1. Mg1 Y2 (space group Cmcm): PET-OMAD-S (machine-learned potential) atomic volume 28.1 Å³/atom
2. Au3 Cr3 Pt2 (space group Cmmm): PET-OMat-S (machine-learned potential) (remark: not the ground state) atomic volume 16.2 Å³/atom